DFT results

Au3Rh in Pm-3m by SCAN -> mean Fermi velocity ⟨v_F⟩ 3.785 10⁵ m/s